DFT results

hexagonal TiIrGe [#187], point defect Sb_{Ge}, 1/12 substitution; r²SCAN (remark: doubtful); substitution energy: 0.89 eV